Simulation summary

Task: estimate the r2SCAN ΔSCF result for an O atom (of a hydroxyl; neighbours Zn at 2.06 Å (which has 4 O), Zn at 2.21 Å (4 O), Zn at 2.30 Å (5 O); H at 0.973 Å; 0.97 Å from the defect) at interstitial H (charge +1; as a hydroxyl; nearest metals Zn at 2.5 Å, Zn at 2.5 Å, Zn at 2.7 Å, Zn at 2.9 Å and Zn at 3.2 Å) in amorphous Ga-Zn oxide (Ga:Zn = 1:2) (remark: a learned potential made the glass; includes a lasting rearrangement of the glass; without the cell's charged background, about 0.2 eV higher per unit of positive charge).
Answer: O 1s core-level binding energy shift relative to the O average in the defect-free film 1.02 eV

Q: What does transition-state theory on rev-vdW-DF2//r2SCAN+rVV10 give for the reaction N-H* + HfCl4 → N-HfCl3* + HCl at a full inhibitor layer of benzenethiol (bound by PhSH + NH2* → C6H5S* + NH3; 3.4 per nm²), less one molecule per cell, on amorphous Si<sub>3</sub>N<sub>4</sub>, surface groups: 4.3 NH<sub>2</sub>/nm² + 4.3 NH/nm² (1.16 nm² surface unit cell, gas-phase pressure of 10 Pa) (remark: not checked against measurements; its edge-sharing tetrahedra may be unusually reactive; one patch of a glass that a learned potential made; the slab has a lower form; with estimated vibrations)?
A: The Arrhenius E<sub>a</sub> of the reaction from the adsorbed state at 250 °C is 1.49 eV, the log10 of the surface reaction rate constant relative to the adsorbed state, k in s⁻¹, T = 250 °C is -1.3, the log10 k<sub>r</sub> (reverse reaction, k<sub>r</sub> in s⁻¹) at 250 °C is 6.9, the E<sub>a</sub>,des of the gaseous product at 250 °C (Arrhenius) is 0.35 eV, the common logarithm of k<sub>des</sub> in s⁻¹ for the volatile product at 250 °C is 12.4 and the lg of the reactive collision probability at the surface at 250 °C is -9.1.

Q: What does harmonic transition-state theory on optB88-vdW//rev-vdW-DF2 give for the reaction chd* → cyclo[CH2CHCHCHCHCH]* + H* on Ru(0001) precovered with 9.8 O per nm² (1.02 nm² cell, chd: 1,3-cyclohexadiene) (remark: the same calculation in rev-vdW-DF2 missed its lab check on clean surfaces' barriers; an adsorbed state may be short-lived)?
A: The log10(k<sub>rev</sub>/s⁻¹) at 300 °C, per site at unit coverages is 7.9.

Task: estimate the r2SCAN+rVV10 result for an isolated slab with 4 metal-atom layers built from bulk non-polar Pbcn Hf<sub>0.5</sub>Zr<sub>0.5</sub>O<sub>2</sub> in the (001) orientation (bare slab with cations ordered in alternating Hf and Zr planes, Miller indices for a 5.0 × 5.7 × 5.2 Å cell) (remark: not checked against measurements).
Answer: ⟨q<sub>Bader</sub>⟩ of cations in cation layer 1 (surface layer = 1, average of both faces) 2.60 e and ⟨q<sub>Bader</sub>⟩ of cations in cation layer 2 (surface layer = 1, average of both faces) 2.67 e

Q: What does B3LYP-D4/C-PCM with no outer waters give for the aqueous [Ga(H<sub>3</sub>SiO<sub>4</sub>)<sub>2</sub>(H<sub>2</sub>O)<sub>4</sub>]⁺ ion (octahedral, singlet, ligand bound by 2 O, protonated at O ×6; ligand, in any protonation state: silicate)?
A: The largest harmonic wavenumber is 3811 cm^-1.

Q: What does HSE06 give for C<sub>i</sub> in β-Ga<sub>2</sub>O<sub>3</sub> (total magnetic moment 0 μB for q = 0 and 1 μB for q = -1, metastable configuration at q = 0) (remark: a lower electronic state was found; one vibration describes it poorly; such barriers missed their lab check, and real ones can be far lower)?
A: The classical activation energy for electron capture at charge 0, from the CC diagram is 1.92 eV.

Q: What does r2SCAN give for fluorine incorporated in place of oxygen in an amorphous oxide of In, Ga and Zn in the atomic ratio 10:1:1 (fourfold O site in the pristine host, with Ga at 1.86 Å and In at 2.18, 2.24 and 2.28 Å) (remark: a learned potential made the glass; not checked against measurements; one site in one model; includes a lasting rearrangement of the glass)?
A: The ΔE<sub>rxn</sub> of O vacancy filling (½F<sub>2</sub> reference, charge 0 → +1, E<sub>F</sub> = E<sub>C</sub>, negative when favored) is -5.22 eV and the ΔE<sub>rxn</sub> of O vacancy filling (½F<sub>2</sub> reference, charge +2 → +1, E<sub>F</sub> = E<sub>C</sub>, negative when favored) is -4.57 eV.

Task: estimate the r2SCAN on r2SCAN+rVV10 geometries result for the reaction As-As + H2O → As-OH + H-As of one molecule with one As-As bond in amorphous As2Se3 (at one 2.48 Å bond picked as typical, with the attacked As bonded to 2 Se and 1 As, and the leaving As to 2 Se and 1 As at angles of 87° and 88° to the bond) (remark: not checked against measurements; a learned potential made the glass).
Answer: ΔE(free molecule + empty glass → pre-reaction complex) -0.27 eV

Q: What does HSE06 on r2SCAN geometries give for an O atom (bonded to 1 In, 1 Ga and 1 Zn; 3.29 Å from the defect) at an O vacancy (charge 0; the missing O was bonded to 2 Ga and 1 Zn; nearest metals Ga at 1.5 Å, Ga at 1.8 Å, Ga at 3.2 Å, Zn at 3.3 Å and Zn at 3.4 Å) in amorphous In-Ga-Zn oxide (In:Ga:Zn = 1:1:2) (remark: such values missed their lab check; a learned potential made the glass; includes a lasting rearrangement of the glass)?
A: The C_Q(¹⁷O) is 5.13 MHz.

Q: What does B3LYP-D4/C-PCM with no outer waters give for [Sb(OH)<sub>6</sub>]- (solvent: water) (octahedral structure, 2S + 1 = 1)?
A: The largest harmonic wavenumber is 3784 cm^-1.

Task: estimate the ωB97M-V//r2SCAN+rVV10 result for the reaction O-SiMe3* + SiH(NMe2)3 → O-SiH(NMe2)2* + SiMe3(NMe2) (inhibitor's displacement; following O-H* + SiMe3(NMe2) → O-SiMe3* + HNMe2; the grafted Si is bonded to one O of the surface) on OH-terminated α-cristobalite SiO<sub>2</sub>(101), 4.9 single SiOH/nm² (surface cell area 1.63 nm²) (remark: not checked against measurements; a higher saddle may lie on the way).
Answer: E<sub>a</sub> (relative to the adsorbed state) 2.40 eV, TS energy vs. separated reactants 1.32 eV, reverse reaction barrier relative to the adsorbed product state 1.90 eV and overall activation energy, largest rise from any state to a later one, with desorption included 2.40 eV

Task: estimate the BEEF-vdW on rescaled rev-vdW-DF2 geometries result for I in place of one Ti atom in the top plane of the Si/Ti-terminated C54-TiSi2(131) surface (lattice constants ordered a < b < c, iodine displaced from the site upon relaxation) (remark: the same calculation in rev-vdW-DF2 missed its lab check on pure metals; metastable, as the impurity lies lower away from the site; reference state: metastable, as a structure with a displaced host atom lies lower).
Answer: energy change on moving the impurity to this site from an equivalent site 4.6 Å below the surface -6.33 eV